Simulation summary

- ZnO:Nb (P63mc, [Nb] = 2.6×10²¹ cm⁻³, 6.25% of Zn sites), without spin-orbit coupling, periodic arrangement of neutral dopant atoms, undoped bulk r2SCAN cell dimensions: HSE06 on r2SCAN geometries (remark: this method missed its lab check; the Fermi level is uncertain) E_F relative to the VB edge 4.047 eV, optical band gap widening 1.746 eV
- P63mc 4H-SiC with 6.25% As occupancy of the Si sublattice (3.0×10²¹ cm⁻³), ordered array of neutral impurities on quasi-cubic (k) sites, 4 nearest-neighbor C, pure host's r2SCAN lattice, local symmetry 3m, spin-orbit coupling neglected: LAK on r2SCAN geometries (remark: the same calculation in HSE06 missed its lab check; another form is close in energy, and other methods may prefer it; the Fermi level is uncertain) E_F relative to the VB edge 3.301 eV
- As-site-doped GaAs (F-43m) with 8.1×10²⁰ S atoms per cm³ (3.7% of that sublattice), without spin-orbit coupling, periodic arrangement of neutral dopant atoms, undoped bulk r2SCAN cell dimensions: LAK on r2SCAN geometries (remark: the same calculation in HSE06 missed its lab check; the Fermi level is uncertain; the sampled k-points may miss some valleys) E_F relative to the VB edge 2.025 eV, optical band gap widening 0.654 eV
- GaN (space group P6_3mc) doped with 9.2×10²⁰ cm⁻³ of Sn replacing 2.08% of the Ga atoms, without spin-orbit coupling, periodic arrangement of neutral dopant atoms, undoped bulk r2SCAN cell dimensions: TASK on r2SCAN geometries (remark: the same calculation in HSE06 missed its lab check) E_F relative to the VB edge 3.906 eV, optical band gap widening 1.085 eV, electron optical effective mass 0.440 mₑ, unscreened plasma energy ħω_p 1.69 eV
- GaN:O (P63mc, [O] = 2.7×10²¹ cm⁻³, 6.25% of N sites), without spin-orbit coupling, periodic arrangement of neutral dopant atoms, undoped bulk r2SCAN cell dimensions: DFT-r2SCAN (remark: the same calculation in HSE06 missed its lab check; the Fermi level is uncertain) E_F relative to the VB edge 3.832 eV, optical band gap widening 1.831 eV
- Ge-site-doped SiGe (F-43m) with 8.7×10²⁰ Bi atoms per cm³ (3.7% of that sublattice), chemically ordered alloy, periodic neutral impurities, r2SCAN lattice of the undoped host, spin-orbit coupling neglected: HSE06 on r2SCAN geometries (remark: this method missed its lab check) E_F relative to the VB edge 1.284 eV, electron optical effective mass 0.363 mₑ, unscreened plasma energy ħω_p 1.82 eV
- InGaZnO4 (R3m) doped with hafnium to 4.9×10²⁰ atoms/cm³ (4% of the gallium sites), crystal with separate Ga and Zn layers, neutral dopants in a periodic supercell, undoped r2SCAN lattice parameters, without SOC: DFT-r2SCAN (remark: the same calculation in HSE06 missed its lab check) E_F relative to the VB edge 2.551 eV, optical band gap widening 0.809 eV, electron optical effective mass 0.359 mₑ, unscreened plasma energy ħω_p 1.37 eV
- Si-site-doped SiGe (F-43m) with 7.3×10²⁰ Sb atoms per cm³ (3.12% of that sublattice), chemically ordered alloy, periodic neutral impurities, r2SCAN lattice of the undoped host, spin-orbit coupling neglected: HSE06 on r2SCAN geometries (remark: this method missed its lab check) E_F relative to the VB edge 1.295 eV, electron optical effective mass 0.363 mₑ, unscreened plasma energy ħω_p 1.67 eV
- ZnO:Ge (P63mc, [Ge] = 1.2×10²¹ cm⁻³, 2.78% of Zn sites), without spin-orbit coupling, periodic arrangement of neutral dopant atoms, undoped bulk r2SCAN cell dimensions: DFT-r2SCAN (remark: the same calculation in HSE06 missed its lab check; the Fermi level is uncertain) E_F relative to the VB edge 2.718 eV, optical band gap widening 1.698 eV
- SnO2 (P42/mnm) with H on 1.04% of the O sites (5.7×10²⁰ cm⁻³), periodic array of neutral dopants, at the undoped r2SCAN lattice, no spin-orbit coupling: LAK on r2SCAN geometries (remark: the same calculation in HSE06 missed its lab check) E_F relative to the VB edge 3.064 eV, optical band gap widening 1.008 eV, electron optical effective mass 0.394 mₑ, unscreened plasma energy ħω_p 1.42 eV
- InGaZnO4:Ti (R3m, 11.1% substitution on the Ga site, [Ti] = 1.4×10²¹ cm⁻³), crystal with separate Ga and Zn layers, neutral dopants in a periodic supercell, undoped r2SCAN lattice parameters, without SOC: LAK on r2SCAN geometries (remark: the same calculation in HSE06 missed its lab check) E_F relative to the VB edge 3.327 eV, optical band gap widening 1.359 eV
- β-Ga2O3 (C2/m) with Si on 8.33% of the Ga sites (3.2×10²¹ cm⁻³), periodic array of neutral dopants, site beside 4 O, at the undoped r2SCAN lattice, no spin-orbit coupling: DFT-r2SCAN (remark: the same calculation in HSE06 missed its lab check) E_F relative to the VB edge 4.781 eV, optical band gap widening 1.831 eV, electron optical effective mass 0.605 mₑ, unscreened plasma energy ħω_p 2.69 eV
- monoclinic β polymorph of Ga2O3 (C2/m) with Ga-site Ti doping (site fraction 8.33%, dopant density 3.2×10²¹/cm³), neutral impurity under periodic boundary conditions, site surrounded by 6 O, cell held at the undoped r2SCAN lattice, without spin-orbit coupling: DFT-r2SCAN (remark: the same calculation in HSE06 missed its lab check; the band is ill-defined, so it's taken as rigid; dopant states pin the Fermi level, so the carrier count is an estimate) E_F relative to the VB edge 3.504 eV, optical band gap widening 0.540 eV
- 3C-SiC:Te (F-43m, [Te] = 1.8×10²¹ cm⁻³, 3.7% of Si sites), non-SOC calculation, ordered array of charge-neutral dopants, undoped r2SCAN cell parameters, dopant point group -43m: DFT-r2SCAN (remark: the same calculation in HSE06 missed its lab check; another form is close in energy, and other methods may prefer it; the Fermi level is uncertain) E_F relative to the VB edge 2.605 eV
- P-4m2 phase of Si3Ge with arsenic substituted for 0.694% of its silicon atoms (2.5×10²⁰ dopants per cm³), ordered alloy, periodic array of neutral dopants, site beside 2 Si and 2 Ge, at the undoped r2SCAN lattice, site symmetry mm2, no spin-orbit coupling: LAK on r2SCAN geometries (remark: the same calculation in HSE06 missed its lab check; another form is close in energy, and other methods may prefer it; the sampled k-points may miss some valleys) E_F relative to the VB edge 1.144 eV, electron optical effective mass 0.453 mₑ, unscreened plasma energy ħω_p 0.874 eV
- InGaZnO4:Zr (R3m, 11.1% substitution on the Zn site, [Zr] = 1.4×10²¹ cm⁻³), crystal with separate Ga and Zn layers, neutral dopants in a periodic supercell, undoped r2SCAN lattice parameters, without SOC: DFT-r2SCAN (remark: the same calculation in HSE06 missed its lab check) E_F relative to the VB edge 3.720 eV, optical band gap widening 1.978 eV, electron optical effective mass 0.640 mₑ, unscreened plasma energy ħω_p 2.42 eV
- In2O3 (Ia-3) with Sn on 3.12% of the In sites (9.5×10²⁰ cm⁻³), periodic array of neutral dopants, site beside 6 O, at the undoped r2SCAN lattice, site symmetry -3, no spin-orbit coupling: DFT-r2SCAN (remark: the same calculation in HSE06 missed its lab check; another form is close in energy, and other methods may prefer it) E_F relative to the VB edge 2.796 eV, optical band gap widening 1.163 eV, electron optical effective mass 0.391 mₑ, unscreened plasma energy ħω_p 1.84 eV
- monoclinic β polymorph of Ga2O3 (C2/m) with Ga-site Sn doping (site fraction 4.17%, dopant density 1.6×10²¹/cm³), periodically repeated neutral dopants, site with 6 O neighbors and point symmetry m, r2SCAN lattice constants of the pristine host, no SOC: HSE06 on r2SCAN geometries (remark: this method missed its lab check; the Fermi level is uncertain) E_F relative to the VB edge 5.311 eV, optical band gap widening 1.186 eV
- W-substituted In2O3 (Ia-3, 6.25% of the In sublattice, dopant concentration 1.9×10²¹ cm⁻³), neutral dopant in a periodic supercell, site coordinated by 6 O, undoped r2SCAN lattice parameters, site symmetry 2, without SOC: HSE06 on r2SCAN geometries (remark: this method missed its lab check; another form is close in energy, and other methods may prefer it) E_F relative to the VB edge 4.268 eV, optical band gap widening 1.702 eV, electron optical effective mass 0.451 mₑ, unscreened plasma energy ħω_p 2.41 eV
- 4H-SiC (P63mc) with Sb on 1.56% of the Si sites (7.6×10²⁰ cm⁻³), periodic array of neutral dopants, site beside 4 C (hexagonal), at the undoped r2SCAN lattice, site symmetry 3m, no spin-orbit coupling: LAK on r2SCAN geometries (remark: the same calculation in HSE06 missed its lab check; another form is close in energy, and other methods may prefer it) E_F relative to the VB edge 3.241 eV, electron optical effective mass 0.437 mₑ, unscreened plasma energy ħω_p 1.54 eV
- InAs (F-43m) with S on 3.7% of the As sites (6.6×10²⁰ cm⁻³), periodic array of neutral dopants, at the undoped r2SCAN+rVV10 lattice, no spin-orbit coupling: DFT-r2SCAN (remark: the same calculation in HSE06 missed its lab check; the Fermi level is uncertain; the sampled k-points may miss some valleys) E_F relative to the VB edge 1.447 eV, optical band gap widening 1.423 eV
- bulk GaAs (F-43m) in which Ge substitutes for 6.25% of the Ga (N_Ge = 1.4×10²¹ cm⁻³), without spin-orbit coupling, periodic arrangement of neutral dopant atoms, undoped bulk r2SCAN cell dimensions: DFT-r2SCAN (remark: the same calculation in HSE06 missed its lab check; the band is ill-defined at some k-points; the sampled k-points may miss some valleys) E_F relative to the VB edge 1.514 eV, optical band gap widening 0.672 eV
- InGaZnO4:Sn (R3m, 11.1% substitution on the In site, [Sn] = 1.4×10²¹ cm⁻³), crystal with separate Ga and Zn layers, neutral dopants in a periodic supercell, undoped r2SCAN lattice parameters, without SOC: TASK on r2SCAN geometries (remark: the same calculation in HSE06 missed its lab check) E_F relative to the VB edge 3.718 eV, optical band gap widening 1.062 eV, electron optical effective mass 0.482 mₑ, unscreened plasma energy ħω_p 1.98 eV
- InGaZnO4 (R3m) doped with tin to 7.7×10²⁰ atoms/cm³ (6.25% of the gallium sites), crystal with separate Ga and Zn layers, neutral dopants in a periodic supercell, undoped r2SCAN lattice parameters, without SOC: LAK on r2SCAN geometries (remark: the same calculation in HSE06 missed its lab check) E_F relative to the VB edge 2.843 eV, optical band gap widening 0.873 eV, electron optical effective mass 0.393 mₑ, unscreened plasma energy ħω_p 1.64 eV
- Ta-doped β-Ga2O3 (C2/m, 2.5% of Ga sites substituted, 9.5×10²⁰ cm⁻³), neutral impurity under periodic boundary conditions, site surrounded by 6 O, cell held at the undoped r2SCAN lattice, without spin-orbit coupling: TASK on r2SCAN geometries (remark: the same calculation in HSE06 missed its lab check) E_F relative to the VB edge 5.058 eV, optical band gap widening 1.010 eV, electron optical effective mass 0.464 mₑ, unscreened plasma energy ħω_p 1.68 eV
- GaN:Si (P63mc, [Si] = 2.7×10²¹ cm⁻³, 6.25% of Ga sites), without spin-orbit coupling, periodic arrangement of neutral dopant atoms, undoped bulk r2SCAN cell dimensions: DFT-r2SCAN (remark: the same calculation in HSE06 missed its lab check; the Fermi level is uncertain) E_F relative to the VB edge 4.071 eV, optical band gap widening 2.069 eV
- GaN (P63mc) with O on 2.78% of the N sites (1.2×10²¹ cm⁻³), periodic array of neutral dopants, at the undoped r2SCAN lattice, no spin-orbit coupling: LAK on r2SCAN geometries (remark: the same calculation in HSE06 missed its lab check) E_F relative to the VB edge 3.814 eV, optical band gap widening 1.299 eV, electron optical effective mass 0.466 mₑ, unscreened plasma energy ħω_p 1.90 eV
- ZnO:B (P63mc, [B] = 1.2×10²¹ cm⁻³, 2.78% of Zn sites), without spin-orbit coupling, periodic arrangement of neutral dopant atoms, undoped bulk r2SCAN cell dimensions: TASK on r2SCAN geometries (remark: the same calculation in HSE06 missed its lab check) E_F relative to the VB edge 3.095 eV, optical band gap widening 1.168 eV, electron optical effective mass 0.470 mₑ, unscreened plasma energy ħω_p 1.86 eV
- P63mc 4H-SiC with 2.78% Sb occupancy of the Si sublattice (1.3×10²¹ cm⁻³), ordered array of neutral impurities on quasi-cubic (k) sites, 4 nearest-neighbor C, pure host's r2SCAN lattice, local symmetry 3m, spin-orbit coupling neglected: DFT-r2SCAN (remark: the same calculation in HSE06 missed its lab check; another form is close in energy, and other methods may prefer it) E_F relative to the VB edge 2.928 eV, electron optical effective mass 0.446 mₑ, unscreened plasma energy ħω_p 2.04 eV
- GaAs (F-43m) with Ge on 1.56% of the Ga sites (3.4×10²⁰ cm⁻³), periodic array of neutral dopants, at the undoped r2SCAN lattice, no spin-orbit coupling: TASK on r2SCAN geometries (remark: the same calculation in HSE06 missed its lab check; the Fermi level is uncertain; the sampled k-points may miss some valleys) E_F relative to the VB edge 2.127 eV, optical band gap widening 0.637 eV
- GaN (space group P6_3mc) doped with 9.2×10²⁰ cm⁻³ of Ge replacing 2.08% of the Ga atoms, without spin-orbit coupling, periodic arrangement of neutral dopant atoms, undoped bulk r2SCAN cell dimensions: DFT-r2SCAN (remark: the same calculation in HSE06 missed its lab check) E_F relative to the VB edge 3.449 eV, optical band gap widening 1.280 eV, electron optical effective mass 0.421 mₑ, unscreened plasma energy ħω_p 1.73 eV
- Ga-site-doped GaAs (F-43m) with 3.4×10²⁰ Sn atoms per cm³ (1.56% of that sublattice), without spin-orbit coupling, periodic arrangement of neutral dopant atoms, undoped bulk r2SCAN cell dimensions: LAK on r2SCAN geometries (remark: the same calculation in HSE06 missed its lab check; the Fermi level is uncertain; the sampled k-points may miss some valleys) E_F relative to the VB edge 1.874 eV, optical band gap widening 0.503 eV